Computed values

r²SCAN+U gives AgFe(SO4)2 (C2/m) a C46 of -11.3 GPa.
DFT (r2SCAN) predicts that Cr2Zn2Al7 (C2/m) has a C44 of 61.6 GPa, a C55 of 52.3 GPa, a C66 of 85.5 GPa, a C15 of -5.5 GPa, a C25 of 1.6 GPa and a C35 of -1.5 GPa.
DFT (r2SCAN) predicts that Sr2InNbO6 (C2/m) has a C44 of 53.4 GPa, a C55 of 84.0 GPa, a C66 of 56.8 GPa, a C15 of -1.9 GPa, a C25 of -10.4 GPa and a C35 of -15.4 GPa.
DFT (r2SCAN) gives ZnGeAsP (I2_12_12_1) a C44 of 63.9 GPa, a C55 of 62.9 GPa and a C66 of 62.8 GPa.
r²SCAN+U predicts that Co(VO)2(PO4)2 (P2_1/c) has a C46 of 3.3 GPa.
DFT (r2SCAN) predicts that CaIrAl2 (Cmcm) has a C44 of 35.5 GPa, a C55 of 73.9 GPa and a C66 of 30.7 GPa.
r²SCAN+rVV10 gives Ag2SnTeS2 (Imm2) a C44 of 18.1 GPa, a C55 of 13.2 GPa and a C66 of 4.6 GPa.
r²SCAN+rVV10 gives C4H6CdClN3O3S (P-1) a C44 of 16.0 GPa, a C55 of 25.7 GPa, a C66 of 13.4 GPa, a C14 of -2.3 GPa, a C15 of 13.6 GPa and a C16 of -0.9 GPa.
DFT (r2SCAN) predicts that Zr3As (P4_2/n) has a C11 of 209 GPa, a C12 of 83.6 GPa, a C13 of 78.9 GPa, a C33 of 213 GPa, a C44 of 59.6 GPa and a C66 of 65.6 GPa.
r²SCAN+rVV10 predicts that ThSe2 (Pnma) has a C44 of 22.0 GPa, a C55 of 34.0 GPa and a C66 of 47.9 GPa.
DFT (r2SCAN) predicts that Mn4GaAl (P-1) has a C45 of -9.7 GPa, a C46 of 13.0 GPa and a C56 of -0.6 GPa.
r²SCAN+rVV10 gives Sr2Pt2Sb (Immm) a C11 of 164 GPa, a C12 of 66.7 GPa, a C13 of 42.6 GPa, a C22 of 158 GPa, a C23 of 43.6 GPa and a C33 of 124 GPa.
DFT (r2SCAN) predicts that BaPtGe2 (Cmcm) has a C44 of 38.8 GPa, a C55 of 32.6 GPa and a C66 of 44.2 GPa.
DFT (r2SCAN) gives HfZr3C2Te2 (P3m1) a C11 of 258 GPa, a C12 of 76.9 GPa, a C13 of 87.6 GPa, a C33 of 278 GPa, a C44 of 112 GPa and a C14 of 0.3 GPa.
r²SCAN+U predicts that CaCoO3 (P-1) has a C11 of 326 GPa, a C12 of 49.7 GPa, a C13 of 60.9 GPa, a C22 of 151 GPa, a C23 of 41.1 GPa and a C33 of 117 GPa.
DFT (r2SCAN) predicts that spinel AgIn5S8 has a C11 of 87.4 GPa, a C12 of 65.2 GPa and a C44 of 35.4 GPa.